| Compound | Symmetry | Case | Theory | Calculated electronic band gap [eV] |
|---|---|---|---|---|
| Au2In2Bi | Cmc21, no. 36 | - | PBEsol+D3(BJ) | 0.0 |
| Au7Zn2Ga2 | Imm2, no. 44 | (010) face, 12.4 Å thick film | HSE06 | 0.0 |
| Sr3Au4Cu2 | C2/m | - | HSE12s | 0.0 |
| Pt4PdZn5 | P4/mmm | (110) surface, 4.0 Å film | HSE06 | 0.0 |